DFT results

r2SCAN gives an In atom (bonded to 6 O; 3.09 Å from the defect) at interstitial H (charge +1; as a hydroxyl; nearest metals In at 2.6 Å, In at 2.6 Å, In at 2.6 Å, In at 2.8 Å and Zn at 2.8 Å) in amorphous In-Zn mixed oxide with a molar In-to-Zn ratio of 5:1 (remark: such values missed their lab check, which had only other elements; a learned potential made the glass; includes a lasting rearrangement of the glass) a ¹¹⁵In C_Q of -151 MHz and an EFG asymmetry parameter η of 0.47.
HSE06 on r²SCAN geometries gives an In atom (bonded to 6 O; 3.60 Å from the defect) at interstitial H (charge -1; as H on metal; nearest metals In at 1.7 Å, Ga at 2.5 Å, Ga at 3.1 Å, Ga at 3.1 Å and In at 3.2 Å) in amorphous In-Ga-Zn oxide (In:Ga:Zn = 1:2:1) (remark: such values missed their lab check, which had only other elements; a learned potential made the glass; usually not the lowest form at this charge) a ¹¹⁵In C_Q of 256 MHz.
r2SCAN gives an In atom (bonded to 6 O; 3.73 Å from the defect) at an O vacancy holding one H (charge -1; as H on metal; the missing O was bonded to 3 In and 1 Zn; nearest metals In at 1.9 Å, In at 2.1 Å, In at 2.6 Å, Zn at 2.7 Å and In at 2.9 Å) in amorphous In-Zn mixed oxide with a molar In-to-Zn ratio of 2:1 (remark: such values missed their lab check, which had only other elements; a learned potential made the glass; it may ionize in a larger cell; metals trap two of the electrons, and in HSE06 such forms are almost never as stable as charge +1) a ¹¹⁵In C_Q of -230 MHz and an EFG asymmetry parameter η of 0.84.
r2SCAN predicts that an In atom (bonded to 6 O at 2.07 to 2.35 Å) in a-InGaZnO4 (cooling rate 3 K/ps) (pristine, quenched model 6) (remark: such values missed their lab check, which had only other elements; a learned potential made the glass) has a ¹¹⁵In C_Q of -241 MHz and an EFG asymmetry parameter η of 0.27.
r2SCAN predicts that an In atom (bonded to 5 O; 3.52 Å from the defect) at an O vacancy holding one H (charge -1; as H on metal; the missing O was bonded to 2 In and 1 Ga; nearest metals In at 1.6 Å, In at 2.1 Å, Ga at 2.4 Å, Zn at 3.6 Å and In at 3.9 Å) in non-crystalline In–Ga–Zn oxide with [In]:[Ga]:[Zn] = 10:1:1 (remark: such values missed their lab check, which had only other elements; a learned potential made the glass; it may ionize in a larger cell; metals trap two of the electrons, and in HSE06 such forms are almost never as stable as charge +1) has a ¹¹⁵In C_Q of 288 MHz and an EFG asymmetry parameter η of 0.85.
r2SCAN gives an In atom (bonded to 6 O; 3.75 Å from the defect) at an O vacancy (charge 0; the missing O was bonded to 2 In and 1 Ga; nearest metals In at 1.6 Å, Ga at 1.7 Å, In at 2.6 Å, In at 3.3 Å and In at 3.6 Å) in amorphous In-Ga oxide (In:Ga = 2:1) (remark: such values missed their lab check, which had only other elements; a learned potential made the glass) a ¹¹⁵In C_Q of -217 MHz and an EFG asymmetry parameter η of 0.26.
r2SCAN predicts that an In atom (bonded to 6 O; 3.98 Å from the defect) at interstitial H (charge -1; as a hydroxyl; nearest metals Zn at 2.4 Å, Zn at 2.4 Å, Ga at 2.8 Å, In at 2.9 Å and Ga at 3.0 Å) in non-crystalline In–Ga–Zn oxide with [In]:[Ga]:[Zn] = 2:1:1 (remark: such values missed their lab check, which had only other elements; a learned potential made the glass; it may ionize in a larger cell; metals trap two of the electrons, and in HSE06 such forms are almost never as stable as charge +1) has a ¹¹⁵In C_Q of 237 MHz and an EFG asymmetry parameter η of 0.30.
LAK on r²SCAN geometries gives an In atom (bonded to 5 O; 3.19 Å from the defect) at an O vacancy holding one H (charge -1; as H on metal; the missing O was bonded to 1 In, 1 Ga and 2 Zn; nearest metals Ga at 1.7 Å, Zn at 1.9 Å, Zn at 1.9 Å, In at 2.6 Å and Ga at 3.2 Å) in non-crystalline In–Ga–Zn oxide with [In]:[Ga]:[Zn] = 4:2:3 (remark: such values missed their lab check, which had only other elements; a learned potential made the glass; metals trap two of the electrons, and in HSE06 such forms are almost never as stable as charge +1) a ¹¹⁵In C_Q of 252 MHz.
r2SCAN predicts that an In atom (bonded to 5 O; to 6 O without the defect; 3.41 Å from the defect) at interstitial H (charge -1; as a hydroxyl; nearest metals Zn at 2.4 Å, Ga at 2.6 Å, Zn at 2.6 Å, Ga at 2.7 Å and Zn at 2.8 Å) in non-crystalline In–Ga–Zn oxide with [In]:[Ga]:[Zn] = 1:1:4 (remark: such values missed their lab check, which had only other elements; a learned potential made the glass; the structure isn't a minimum in HSE06; it may ionize in a larger cell; metals trap two of the electrons, and in HSE06 such forms are almost never as stable as charge +1; includes a lasting rearrangement of the glass; the sign means little, as η is near 1) has a ¹¹⁵In C_Q of 256 MHz and an EFG asymmetry parameter η of 0.91.
HSE06 on r²SCAN geometries gives an In atom (bonded to 6 O; 3.76 Å from the defect) at an O vacancy holding two H (charge +2; as one H on metal and a hydroxyl; the missing O was bonded to 4 In; nearest metals In at 2.2 Å, In at 2.2 Å, In at 2.2 Å, In at 2.7 Å and In at 3.8 Å) in amorphous In-Ga mixed oxide with a molar In-to-Ga ratio of 3:1 (remark: such values missed their lab check, which had only other elements; a learned potential made the glass) a ¹¹⁵In C_Q of -383 MHz.
LAK on r²SCAN geometries gives an In atom (bonded to 6 O; 3.88 Å from the defect) at an O vacancy with two H 3.6 and 3.9 Å away (charge +2; as one H on metal and a hydroxyl; the missing O was bonded to 1 In and 3 Zn; the metals nearest to the vacant site are Zn at 1.7 Å, Zn at 2.2 Å, Zn at 2.2 Å, In at 2.5 Å and Zn at 3.0 Å) in amorphous In-Ga-Zn oxide (In:Ga:Zn = 2:1:3) (remark: such values missed their lab check, which had only other elements; a learned potential made the glass) a ¹¹⁵In C_Q of 292 MHz.
r2SCAN gives an In atom (bonded to 5 O; 3.99 Å from the defect) at an O vacancy with one H 3.3 Å away (charge -1; as H on metal; the missing O was bonded to 3 In; the metals nearest to the vacant site are In at 1.4 Å, In at 1.9 Å, In at 2.3 Å, In at 3.1 Å and In at 3.8 Å) in amorphous In2O3 (remark: such values missed their lab check, which had only other elements; a learned potential made the glass; metals trap two of the electrons, and in HSE06 such forms are almost never as stable as charge +1) a ¹¹⁵In C_Q of 315 MHz and an EFG asymmetry parameter η of 0.07.
HSE06 on r²SCAN geometries gives an In atom (neighbours O at 2.07, 2.08, 2.23, 2.23, 2.29 and 2.32 Å; nearest metal Ga at 3.00 Å; 2.61 Å from the defect) at interstitial H (charge +1; as a hydroxyl; nearest metals Ga at 2.5 Å, In at 2.6 Å, In at 2.6 Å, In at 2.8 Å and Zn at 3.2 Å) in non-crystalline In–Ga–Zn oxide with [In]:[Ga]:[Zn] = 2:3:1 (remark: such values missed their lab check, which had only other elements; a learned potential made the glass; includes a lasting rearrangement of the glass) a ¹¹⁵In C_Q of -327 MHz and an EFG asymmetry parameter η of 0.23.
r2SCAN gives an In atom (bonded to 5 O; 3.41 Å from the defect) at an O vacancy holding two H (charge +2; as one H on metal and a hydroxyl; the missing O was bonded to 2 In, 1 Ga and 1 Zn; nearest metals In at 2.2 Å, Zn at 2.2 Å, In at 2.3 Å, Ga at 2.3 Å and In at 3.4 Å) in amorphous In-Ga-Zn oxide (In:Ga:Zn = 5:1:3) (remark: such values missed their lab check, which had only other elements; a learned potential made the glass) a ¹¹⁵In C_Q of 326 MHz and an EFG asymmetry parameter η of 0.69.
LAK on r²SCAN geometries predicts that an In atom (bonded to 4 O and 1 H; to 5 O without the defect; 2.16 Å from the defect) at an O vacancy holding one H (charge +1; as H on metal; the missing O was bonded to 1 In, 1 Ga and 1 Zn; nearest metals Ga at 1.7 Å, In at 2.3 Å, Zn at 2.4 Å, In at 3.3 Å and Zn at 3.3 Å) in non-crystalline In–Ga–Zn oxide with [In]:[Ga]:[Zn] = 2:1:2 (remark: such values missed their lab check, which had only other elements; a learned potential made the glass) has a ¹¹⁵In C_Q of -275 MHz.
HSE06 on r²SCAN geometries predicts that an In atom (bonded to 6 O at 2.12 to 2.36 Å) in amorphous In-Ga mixed oxide with a molar In-to-Ga ratio of 1:2 (pristine, quenched model 6) (remark: such values missed their lab check, which had only other elements; a learned potential made the glass) has a ¹¹⁵In C_Q of -156 MHz.
r2SCAN predicts that an In atom (bonded to 6 O; 3.94 Å from the defect) at interstitial H (charge -1; as a hydroxyl; nearest metals Zn at 2.4 Å, Zn at 2.4 Å, In at 2.6 Å, In at 2.7 Å and Zn at 2.7 Å) in amorphous In-Zn oxide (In:Zn = 1:2) (remark: such values missed their lab check, which had only other elements; a learned potential made the glass; it may ionize in a larger cell; metals trap two of the electrons, and in HSE06 such forms are almost never as stable as charge +1; includes a lasting rearrangement of the glass) has a ¹¹⁵In C_Q of 167 MHz and an EFG asymmetry parameter η of 0.30.
HSE06 on r²SCAN geometries predicts that an In atom (bonded to 5 O at 2.00 to 2.25 Å) in non-crystalline In–Ga–Zn oxide with [In]:[Ga]:[Zn] = 4:1:1 (pristine, quenched model 5) (remark: such values missed their lab check, which had only other elements; a learned potential made the glass; the sign means little, as η is near 1) has a ¹¹⁵In C_Q of -317 MHz.
HSE06 on r²SCAN geometries gives an In atom (bonded to 5 O at 2.09 to 2.23 Å) in amorphous In-Ga-Zn oxide (In:Ga:Zn = 3:1:1) (defect-free, quenched sample 5) (remark: such values missed their lab check, which had only other elements; a learned potential made the glass) a ¹¹⁵In C_Q of -227 MHz.
r2SCAN gives an In atom (bonded to 5 O at 2.10 to 2.22 Å) (the higher in coupling of 2 such) in amorphous In-Zn mixed oxide with a molar In-to-Zn ratio of 1:1 (pristine, quenched model 7) (remark: such values missed their lab check, which had only other elements; a learned potential made the glass) a ¹¹⁵In C_Q of 228 MHz and an EFG asymmetry parameter η of 0.50.
HSE06 on r²SCAN geometries gives an In atom (with a share of the trapped electrons; neighbours O at 2.14, 2.26, 2.27 and 2.34 Å; nearest metal In at 3.00 Å; 4.72 Å from the defect) at interstitial H (charge -1; as a hydroxyl; nearest metals In at 2.4 Å, Zn at 2.4 Å, In at 2.5 Å, Ga at 2.6 Å and In at 3.1 Å) in non-crystalline In–Ga–Zn oxide with [In]:[Ga]:[Zn] = 3:2:1 (remark: such values missed their lab check, which had only other elements; a learned potential made the glass; metals trap two of the electrons, and in HSE06 such forms are almost never as stable as charge +1) a ¹¹⁵In C_Q of 292 MHz and an EFG asymmetry parameter η of 0.64.
r2SCAN predicts that an In atom (bonded to 5 O at 2.03 to 2.50 Å) in non-crystalline In–Ga–Zn oxide with [In]:[Ga]:[Zn] = 5:1:6 (pristine, quenched model 6) (remark: such values missed their lab check, which had only other elements; a learned potential made the glass) has a ¹¹⁵In C_Q of 284 MHz and an EFG asymmetry parameter η of 0.83.
r2SCAN gives an In atom (bonded to 5 O; 3.20 Å from the defect) at an O vacancy holding two H (charge 0; as two H on metals; the missing O was bonded to 1 Ga and 2 Zn; nearest metals Ga at 1.9 Å, Zn at 1.9 Å, Zn at 2.1 Å, Zn at 3.1 Å and Ga at 3.3 Å) in amorphous In-Ga-Zn oxide (In:Ga:Zn = 1:1:2) (remark: such values missed their lab check, which had only other elements; a learned potential made the glass) a ¹¹⁵In C_Q of 118 MHz and an EFG asymmetry parameter η of 0.81.
HSE06 on r²SCAN geometries predicts that an In atom (bonded to 5 O at 2.08 to 2.18 Å) in amorphous In-Ga mixed oxide with a molar In-to-Ga ratio of 1:1 (pristine, quenched model 5) (remark: such values missed their lab check, which had only other elements; a learned potential made the glass) has a ¹¹⁵In C_Q of -196 MHz.
HSE06 on r²SCAN geometries gives an In atom (bonded to 5 O at 2.03 to 2.18 Å) in non-crystalline In–Ga–Zn oxide with [In]:[Ga]:[Zn] = 1:4:1 (pristine, quenched model 6) (remark: such values missed their lab check, which had only other elements; a learned potential made the glass) a ¹¹⁵In C_Q of 139 MHz.